Computed values

1. quartz (SiO2) (P3221), Sn_Si-H_i, total spin moment of 1 μB in the 0 charge state and 0 μB in the -1 charge state: HSE06 hybrid DFT (remark: it has rearranged away from the named sites; such values missed their lab check) E_rel (q = 0, from the q = -1 geometry) 1.44 eV, Huang–Rhys factor in charge state 0, starting from the geometry of charge state -1 46, effective phonon energy ħΩ in charge state 0, along the 0/-1 configuration coordinate 26 meV, E_rel (q = -1, from the q = 0 geometry) 1.82 eV, Huang–Rhys factor in charge state -1, starting from the geometry of charge state 0 58, effective phonon energy ħΩ in charge state -1, along the 0/-1 configuration coordinate 27 meV
2. m-HfO2, Sn_Hf-Cu_i, charge +2, spin 1/2, about C1 symmetry, nucleus: O with 1 Cu at 1.90 Å and 3 Hf at 2.13 to 2.20 Å, 1.9 Å from the atom with the most spin: DD-PBE0 on HSE06 geometries isotropic hyperfine parameter a for ¹⁷O -31.2 MHz, electron–nuclear dipolar coupling constant T for ¹⁷O (A∥ = A_iso + 2T) -16.5 MHz, electric quadrupole interaction constant eQV_zz/h of O-17 -3.30 MHz, spin density integrated over the atom's Voronoi cell 0.090 electrons